- amorphous InGaZnO₄ with a surface OH density of 6.9 nm⁻², band of the Ga-O stretch of O bonded to Ga and Si (one mode per cell) at the reacting site before the step O-H* + O-SiH2(NEt2)* → (O)2SiH2* + HNEt2 (earlier: SiH2(NEt2)2 binds at O-H and loses NEt2 as HNEt2), 1.2 nm² surface cell: r2SCAN+rVV10 (remark: not checked against measurements; one small patch, and a learned potential made the glass) integrated IR absorption intensity per cell, polarised along the surface normal 9.9 km/mol
- an O vacancy with added N near the interface of SiO2 on GaN(1-100), 0.7 Å into the amorphous SiO2 from interface 1: HSE06 hybrid DFT (remark: one site in one model; the defect moves or rebonds away from this site; this method missed its lab check) one third of the trace of the 14N hyperfine tensor A, atom with the most spin, charge state +2 49.0 MHz
- amorphous oxide of Ga and Zn in the atomic ratio 5:1, Ga atom (bonded to 4 O; 3.27 Å from the defect) at interstitial H (charge -1; as H on metal; nearest metals Zn at 1.7 Å, Ga at 1.7 Å, Ga at 2.6 Å, Ga at 2.6 Å and Ga at 3.3 Å): LAK on r2SCAN geometries (remark: such values missed their lab check; a learned potential made the glass; usually not the lowest form at this charge; the sign means little, as η is near 1) nuclear quadrupole coupling constant C_Q of ⁷¹Ga -12.2 MHz
- interstitial O near the interface of amorphous Al2O3 on amorphous In3GaZn2O8, 2.9 Å into the amorphous Al2O3 from interface 2, bonded to 2 Al + 1 In at charge +2, bonded to 2 Al + 1 Zn at charge -2, Fermi level at the VBM of amorphous In3GaZn2O8, against O2 molecules: r2SCAN meta-GGA (remark: one site in one model; its depth differs with its charge; not checked against measurements) formation energy, charge state -1 1.99 eV